Computed values

| compound | space group | case | method | electron affinity (EA) [eV] |
|---|---|---|---|---|
| (10-10)-oriented hexagonal LiIO3 surface | - | 4.7 Å slab | PBEsol | 1.9 |
| (010)-oriented monoclinic B3PAsSb surface | Cm, monoclinic | 8.5 Å slab | HSE06 | 4.5 |